Simulation summary

Calculations on Li3H3P2 in Pm with r²SCAN (remark: doubtful) yield an electron effective mass of 0.57 electron masses.

With N12, we obtain for AlPS2Se2 in C2 an electron effective mass of 0.82 electron masses.

With HSE, we obtain for Ca2SrSb2 in P-3m1 a formation energy of -1.17 eV per atom.

Calculations on GaInPSb in P3m1 (+2.25% shear strain between [0001] and [1-100]) with MACE-MPA-0 (machine-learned potential) (remark: without LO-TO splitting) yield a highest zone-center phonon of 316 cm⁻¹.